- Mo2Se8TiW in #156: HSE06+D3(BJ) ΔEf -0.8 eV per atom
- Ir6Ge2Si in P-62m: hybrid DFT (HSE06) (remark: doubtful: it includes the strain energy of another functional's geometry) ΔEf -0.2 eV per atom
- Co2WZn in #123: DFT (LDA) ΔEf -0.1 eV per atom
- Ba2N4SbV in #99: WC (remark: doubtful: it includes the strain energy of another functional's geometry) ΔEf -0.5 eV per atom
- AsC2GaV4 in #187: PET-OMat-S (machine-learned potential) ΔEf -0.5 eV per atom
- BaSn6 in #63: PET-OMAD-S (machine-learned potential) ΔEf -0.2 eV per atom
- Al2LaLuO6 in #123: DFT (PBEsol) ΔEf -3.3 eV per atom
- Li2LaSbTe3S in Pm: AM05 (remark: doubtful: it includes the strain energy of another functional's geometry) ΔEf -1.0 eV per atom
- PbCd4S3Te2 in I4/mmm: MS-PBEl (remark: doubtful: it includes the strain energy of another functional's geometry) ΔEf -0.3 eV per atom
- AlBeIrZr in #216: rSCAN ΔEf -0.7 eV per atom
- La5As4Bi in I4/mmm: DFT (r2SCAN) ΔEf -1.7 eV per atom
- MgZrCu in P4/nmm: DFT (r2SCAN) ΔEf -0.1 eV per atom